Computed values

1. BiSbSe3 (Pmn2_1), freestanding sheet, 1 layer thick: r²SCAN+D3(BJ) (remark: doubtful) hole eff. mass (directional harmonic avg.) 0.589 m_e
2. KNaTl2O2 (Cm): DFT (PBEsol) hole eff. mass (directional harmonic avg.) 1.459 m_e, arithmetic mean of the Voigt and Reuss shear moduli 12.53 GPa, VRH Young's modulus 31.79 GPa, Voigt-Reuss-Hill Poisson ratio ν_VRH 0.268, polycrystalline P-wave velocity 2.473 km/s
3. Cu2SiSe3 (Cmc2_1): HSE06 hybrid DFT hole eff. mass (directional harmonic avg.) 0.633 m_e
4. CaMg3Ge8O20 (Pm): DFT (PBEsol) (remark: doubtful) hole eff. mass (directional harmonic avg.) 2.573 m_e
5. Cd2SnPbP4 (I-4): HSE06 hybrid DFT hole eff. mass (directional harmonic avg.) 0.129 m_e, energy relative to the composition-weighted average of CdSnP2 and CdPbP2 in their I-42d forms -0.112 meV per atom
6. CaHOAt (C2/m): LAK hole eff. mass (directional harmonic avg.) 0.707 m_e
7. AlInGa3P5 (Cm): HSE06 hybrid DFT hole eff. mass (directional harmonic avg.) 0.248 m_e, energy relative to the composition-weighted average of In2Ga3P5 and Al2Ga3P5 in their Imm2 forms 2.277 meV per atom
8. CaTiIrGa (F-43m): r2SCAN meta-GGA hole eff. mass (directional harmonic avg.) 0.939 m_e, arithmetic mean of the Voigt and Reuss shear moduli 49.99 GPa, VRH Young's modulus 133.3 GPa, elastic stiffness c11 189.3 GPa, elastic stiffness c12 105.3 GPa, elastic stiffness c44 56.15 GPa
9. Cs2SnPbSe6 (P1): DFT (PBEsol) hole eff. mass (directional harmonic avg.) 1.622 m_e
10. Sc2Zn2O5 (P-3m1): r2SCAN meta-GGA hole eff. mass (directional harmonic avg.) 1.344 m_e
11. Cu4C4N4Se3S (R3m): r2SCAN meta-GGA hole eff. mass (directional harmonic avg.) 0.570 m_e, energy relative to the composition-weighted average of CuCNS and CuCNSe in their R3m forms 0.996 meV per atom
12. NaAsS2 (C2/c): DFT (PBEsol) hole eff. mass (directional harmonic avg.) 1.218 m_e, arithmetic mean of the Voigt and Reuss shear moduli 15.58 GPa, VRH Young's modulus 39.13 GPa, Voigt-Reuss-Hill Poisson ratio ν_VRH 0.256, polycrystalline P-wave velocity 3.913 km/s
13. WSSe (Pmma), freestanding sheet, 1 layer thick: r²SCAN+D3(BJ) hole eff. mass (directional harmonic avg.) 0.413 m_e
14. SrPbSe2 (P4/mmm): DFT (PBEsol) hole eff. mass (directional harmonic avg.) 0.128 m_e, arithmetic mean of the Voigt and Reuss shear moduli 27.18 GPa, VRH Young's modulus 68.97 GPa, elastic stiffness c11 86.70 GPa, elastic stiffness c12 47.14 GPa
15. Y2SnTe4 (C2/m): DFT (PBEsol) hole eff. mass (directional harmonic avg.) 0.452 m_e, arithmetic mean of the Voigt and Reuss shear moduli 16.42 GPa, VRH Young's modulus 42.16 GPa, Voigt-Reuss-Hill Poisson ratio ν_VRH 0.284, polycrystalline P-wave velocity 3.117 km/s
16. K4Au4SeS7 (Imm2): DFT (PBEsol) hole eff. mass (directional harmonic avg.) 2.054 m_e, energy relative to the composition-weighted average of KAuSe2 and KAuS2 in their P4/mbm forms 2.048 meV per atom
17. SrGeN2 (I-42d): TASK hole eff. mass (directional harmonic avg.) 1.450 m_e
18. MgBrAt (C2/m), freestanding sheet, 1 layer thick: DFT-LDA (remark: doubtful) hole eff. mass (directional harmonic avg.) 0.411 m_e
19. AgNCO (P2_1/m), freestanding sheet, 1 layer thick: r²SCAN+D3(BJ) hole eff. mass (directional harmonic avg.) 1.052 m_e
20. MgIn2SeSTe2 (P1): DFT (PBEsol) (remark: doubtful) hole eff. mass (directional harmonic avg.) 0.240 m_e
21. Li3SbO4 (P2/c): HSE06 hybrid DFT (remark: doubtful) hole eff. mass (directional harmonic avg.) 1.659 m_e
22. Ca4GeTe3S2 (P1): r2SCAN meta-GGA hole eff. mass (directional harmonic avg.) 0.644 m_e, median energy of optical transitions 4.771 eV, energy relative to the composition-weighted average of Ca4GeS5 and Ca4GeTe5 in their I4 forms 54.52 meV per atom
23. ditin trioxide (Sn2O3) (R-3): DFT-LDA hole eff. mass (directional harmonic avg.) 0.717 m_e
24. BaPbZr2O6 (Fm-3m): DFT (PBEsol) (remark: doubtful) hole eff. mass (directional harmonic avg.) 1.545 m_e